When the (1 1 1) surface plane of cubic Au3Cd (space group Pm-3m) (9.7 Å slab) is calculated with WC, the calculated band-gap energy is 0.00 eV.

In experiments on bulk HfO2 (monoclinic, P21/c), the band gap is 5.8 eV. We ran PBE0@PBE on the (010) surface of monoclinic HfO2 (space group P21/c) (10.4 Å film) and found that its calculated band-gap energy is 4.05 eV.